First-principles data

Q: What does MACE-MPA-0 (machine-learned potential) give for WCr₃O₈ [Pm]?
A: The GH is 58.05 GPa and the Young's modulus (Voigt–Reuss–Hill average) is 148.8 GPa.

Task: estimate the MACE-MPA-0 (machine-learned potential) result for CaPbPt₆O₈ [Pm-3].
Answer: GH 60.38 GPa, Young's modulus (Voigt–Reuss–Hill average) 163.4 GPa, elastic constant C11 254.1 GPa, elastic constant C12 150.8 GPa and elastic constant C44 67.03 GPa